With ωB97M-V/SMD//B3LYP-D4 with no outer waters, we obtain for aqueous [Zr(C6H4NO2)(OH)(H2O)5]²⁺ (dodecahedral, singlet, ligand bound by 1 carboxyl O and 1 ring N; ligand, in any protonation state: picolinate) a Wiberg bond order from Zr to the ligand's carboxyl O of 0.57, a Wiberg bond order from Zr to the ligand's ring N of 0.36, a Wiberg bond order from Zr to hydroxide of 0.94, a lowest Wiberg bond order from Zr to water of 0.29 and a highest Wiberg bond order from Zr to water of 0.36. With ωB97M-V//r2SCAN+rVV10, we obtain for the reaction Mn(en)* + 2 Cl* → Mn vacancy + MnCl2(en)(g) (en = ethylenediamine) at a top Mn atom (originally bonded to 5 Cl) on MnCl₂(101̄4) surface (1.58 nm^2 surface supercell) (remark: not checked against measurements) a desorption energy of the etch product of 2.96 eV. With G0W0@ωB97X-D3(BJ)//ωB97X-D3(BJ), we obtain for gaseous NiH(iPr-amd) (name: (N,N'-diisopropylacetamidinato)hydridonickel) (remark: not checked against measurements) a binding energy of occupied level 37 (counted from the highest, with levels of like energy grouped) of 15.3 eV, a binding energy of occupied level 38 (counted from the highest, with levels of like energy grouped) of 15.4 eV, a binding energy of occupied level 39 (counted from the highest, with levels of like energy grouped) of 15.5 eV, a binding energy of occupied level 40 (counted from the highest, with levels of like energy grouped) of 16.3 eV, a binding energy of occupied level 41 (counted from the highest, with levels of like energy grouped) of 16.8 eV and a binding energy of occupied level 42 (counted from the highest, with levels of like energy grouped) of 17.5 eV. Calculations on an O atom (bonded to 4 In; 2.59 Å from the defect) at an O vacancy holding two H (charge 0; as two H on metals; the missing O was bonded to 4 In; nearest metals In at 2.1 Å, In at 2.2 Å, In at 2.4 Å, In at 2.9 Å and In at 3.9 Å) in In₂O₃ in the amorphous phase with r²SCAN (remark: such values missed their lab check; a learned potential made the glass) yield a quadrupole coupling C_Q of ¹⁷O of 2.53 MHz and a field-gradient asymmetry η of 0.30.